{"compound": "Gd₃Al₂", "space_group": "P4₂/mnm", "method": "r2SCAN", "volume [Å³/atom]": 26.5}
{"compound": "AgZnInS₃", "space_group": "Cm", "method": "r2SCAN", "volume [Å³/atom]": 22.8}
{"compound": "ZrCuZn₅(112)", "space_group": "P4/mmm", "method": "r2SCAN", "γ_surf [J m⁻²]": 1.45}
{"compound": "MgHgSi₂P₄", "space_group": "I4̄", "system": "against: GaP", "method": "G0W0@r2SCAN", "calculated Eg^G₀W₀ [eV]": 2.31}
{"compound": "K₄TeO₅(132)", "space_group": "I4", "method": "r2SCAN", "remark": "may be polar", "γ_surf [J m⁻²]": 0.50}
{"compound": "Ga₂AlAsSe₃(001)", "space_group": "Cm", "method": "r2SCAN", "remark": "may be polar", "γ_surf [J m⁻²]": 0.55}
{"compound": "Sc2PTe", "space_group": "R-3m", "method": "r2SCAN+rVV10", "density [g cm⁻³]": 4.76, "energy relative to competing phases [meV per atom]": 37, "cohesive energy of the solid [eV/atom]": 5.22, "Fermi-level density of states [per eV per atom]": 0.44}
{"compound": "AgGa₅Se₄S₄", "space_group": "P4̄2m", "method": "r2SCAN", "density [g cm⁻³]": 4.54, "energy relative to competing phases [meV per atom]": 13, "cohesive energy of the solid [eV/atom]": 3.48}
{"compound": "L21 Cu₂TiAl(110)", "method": "r2SCAN", "work function Φ [eV]": 4.63}
{"compound": "Zr₃RhS(010)", "space_group": "Cmcm", "method": "r2SCAN", "work function Φ [eV]": 4.07}
{"compound": "ordered Sb₂Te₁.₅S₁.₅", "space_group": "Cm", "method": "r2SCAN+rVV10", "magnetic moment [μB/atom]": 0.00}
{"compound": "Mg₆GeO₈", "space_group": "Fm3̄m", "method": "HSE06", "magnetic moment [μB/atom]": 0.00}
{"compound": "GaTi₄N₃", "space_group": "P6₃/mmc", "system": "boron in an interstitial position (Bᵢ)", "method": "r2SCAN", "binding energy Eb of one inserted B atom [eV]": -1.49, "volume change on inserting one B atom [Å^3]": 1.2, "difference in total cell magnetic moment (with minus without one interstitial B atom) [μ_B]": 0.00}
{"compound": "LiBiF4", "space_group": "I41/a", "system": "(101) surface", "method": "r2SCAN+rVV10", "VBM depth below vacuum [eV]": 7.88}
{"compound": "elpasolite Rb₂NaSmF₆", "method": "r2SCAN", "ΔEf [eV/atom]": -3.53}
{"compound": "V₃N₂", "space_group": "R3̄c", "system": "oxygen in an interstitial position (Oᵢ)", "method": "r2SCAN", "binding energy Eb of one inserted O atom [eV]": 2.33, "volume change on inserting one O atom [Å^3]": 3.5, "difference in total cell magnetic moment (with minus without one interstitial O atom) [μ_B]": 0.00}
{"compound": "Hf₅Sn₃C", "space_group": "P6₃/mcm", "method": "r2SCAN", "degree of elongation of the equilibrium particle shape": 1.14, "flatness of the minimum-surface-energy crystal shape": 1, "percentage area of the main crystallographic form in the equilibrium habit [%]": 44.9, "mean surface energy of the equilibrium morphology [J m⁻²]": 1.55, "energy of formation of a 5 nm nanocrystal [eV/atom]": -0.374, "degree of sphericity of the equilibrium crystal habit": 0.94}
{"compound": "ordered Ga₀.₅Al₀.₅N", "space_group": "P3m1", "method": "a fit to the RPA's screening (on r2SCAN's bands)", "reciprocal screening length [Å⁻¹]": 1.40}
{"compound": "CdSiN₂", "space_group": "Pna2₁", "method": "HSE06", "calculated smallest direct band-gap energy Eg,dir [eV]": 3.35, "calculated fundamental gap including spin–orbit effects [eV]": 2.80}
{"compound": "B2 TmAu", "method": "r2SCAN", "remark": "with spin-orbit coupling", "energy relative to competing phases [meV per atom]": 36}
{"compound": "V3Ni4As4", "space_group": "Pm", "system": "(100) surface", "method": "RPBE", "remark": "on the first side of (100), next to Ni and V", "Ea(H₂(g) dissociative adsorption, RPBE) [eV]": 0.19, "RPBE energy of the H₂ dissociation transition state relative to the gas-phase molecule and clean surface [eV]": 0.19, "final-state energy EFS for H₂ dissociation (adjacent fragments, RPBE) [eV]": -0.49}
{"compound": "Tb₂CuGe₃", "space_group": "Fmmm", "method": "r2SCAN", "remark": "4f levels left out", "calculated band gap [eV]": 0.00}
{"compound": "Sr15Cu8PdO24", "space_group": "C2", "method": "HSE06", "ΔEf [eV/atom]": -1.99}
{"compound": "VMo₂O₈(001)", "space_group": "C2/m", "method": "r2SCAN+rVV10", "γ_surf [J m⁻²]": 0.31}